formula & case & theory & remark & result \\
\hline
5-layer stack of MoS2 in AbA BaB CbC BcB CbC stacking & anion positions in capital letters, lowest atomic plane first & rev-vdW-DF2 & not checked against measurements & mean electrostatic potential at the atomic positions in layer 2 referenced to that in layer 1 (bottom layer counted first) 10.3 mV; mean electrostatic potential at the atomic positions in layer 3 referenced to that in layer 2 (bottom layer counted first) 62.1 mV; mean electrostatic potential at the atomic positions in layer 4 referenced to that in layer 3 (bottom layer counted first) -0.4 mV; mean electrostatic potential at the atomic positions in layer 5 referenced to that in layer 4 (bottom layer counted first) -8.7 mV \\
5-layer stack of WS2 in AbA BcB CbC BaB AbA stacking & anion positions in capital letters, lowest atomic plane first & DFT (LDA) & not checked against measurements & mean electrostatic potential at the atomic positions in layer 2 referenced to that in layer 1 (bottom layer counted first) -67.0 mV; mean electrostatic potential at the atomic positions in layer 3 referenced to that in layer 2 (bottom layer counted first) -0.9 mV; mean electrostatic potential at the atomic positions in layer 4 referenced to that in layer 3 (bottom layer counted first) -78.1 mV; mean electrostatic potential at the atomic positions in layer 5 referenced to that in layer 4 (bottom layer counted first) -13.0 mV \\
4L-WSe$_2$ (AbA CaC AcA CbC) & anion positions in capital letters, lowest atomic plane first & r²SCAN+rVV10 & not checked against measurements & mean electrostatic potential at the atomic positions in layer 2 referenced to that in layer 1 (bottom layer counted first) 53.8 mV; number of electrons transferred per unit area from layer 1 to layer 2 above it -1.48 ×10¹² cm⁻²; mean electrostatic potential at the atomic positions in layer 3 referenced to that in layer 2 (bottom layer counted first) 0.0 mV; number of electrons transferred per unit area from layer 2 to layer 3 above it 0.00 ×10¹² cm⁻²; mean electrostatic potential at the atomic positions in layer 4 referenced to that in layer 3 (bottom layer counted first) -53.8 mV; number of electrons transferred per unit area from layer 3 to layer 4 above it 1.48 ×10¹² cm⁻² \\
4-layer stack of H-MoTe2 in AbA BcB CbC BcB stacking & anion positions in capital letters, lowest atomic plane first & rev-vdW-DF2 with spin-orbit coupling & not checked against measurements & mean electrostatic potential at the atomic positions in layer 2 referenced to that in layer 1 (bottom layer counted first) -47.5 mV; mean electrostatic potential at the atomic positions in layer 3 referenced to that in layer 2 (bottom layer counted first) -2.0 mV; mean electrostatic potential at the atomic positions in layer 4 referenced to that in layer 3 (bottom layer counted first) -8.4 mV \\
a 4-layer stack of MoSe2 in AbA BcB CbC AcA stacking & sites lettered from the bottom, anions in capitals & rev-vdW-DF2 with spin-orbit coupling & not checked against measurements & mean electrostatic potential at the atomic positions in layer 2 referenced to that in layer 1 (bottom layer counted first) -43.0 mV; mean electrostatic potential at the atomic positions in layer 3 referenced to that in layer 2 (bottom layer counted first) 0.0 mV; mean electrostatic potential at the atomic positions in layer 4 referenced to that in layer 3 (bottom layer counted first) 43.0 mV \\
a stack of α-In2Se3 (fourfold side down), α-In2Se3 (fourfold side down) and α-In2Se3 (fourfold side up) (bottom to top) in AbBcA BaAcB AcBbA stacking & sites lettered from the bottom, anions in capitals & r²SCAN+rVV10 & not checked against measurements; rough, as the gap is nearly or fully closed & mean electrostatic potential at the atomic positions in layer 2 referenced to that in layer 1 (bottom layer counted first) -1128.0 mV; number of electrons transferred per unit area from layer 1 to layer 2 above it -5.59 ×10¹² cm⁻²; mean electrostatic potential at the atomic positions in layer 3 referenced to that in layer 2 (bottom layer counted first) 45.2 mV; number of electrons transferred per unit area from layer 2 to layer 3 above it -1.14 ×10¹² cm⁻² \\
5-layer stack of BN in Ab Ca Ab Bc Cb stacking & anion positions in capital letters, lowest atomic plane first & HSE06 on r²SCAN+rVV10 geometries & not checked against measurements & mean electrostatic potential at the atomic positions in layer 2 referenced to that in layer 1 (bottom layer counted first) -87.9 mV; mean electrostatic potential at the atomic positions in layer 3 referenced to that in layer 2 (bottom layer counted first) 115.0 mV; mean electrostatic potential at the atomic positions in layer 4 referenced to that in layer 3 (bottom layer counted first) 116.1 mV; mean electrostatic potential at the atomic positions in layer 5 referenced to that in layer 4 (bottom layer counted first) -18.6 mV \\
a 5-layer stack of GaSe in AbbA BccB CaaC AbbA BccB stacking & sites lettered from the bottom, anions in capitals & HSE06 on r²SCAN+rVV10 geometries & not checked against measurements & mean electrostatic potential at the atomic positions in layer 2 referenced to that in layer 1 (bottom layer counted first) -6.8 mV; mean electrostatic potential at the atomic positions in layer 3 referenced to that in layer 2 (bottom layer counted first) -15.1 mV; mean electrostatic potential at the atomic positions in layer 4 referenced to that in layer 3 (bottom layer counted first) -16.3 mV; mean electrostatic potential at the atomic positions in layer 5 referenced to that in layer 4 (bottom layer counted first) -24.3 mV \\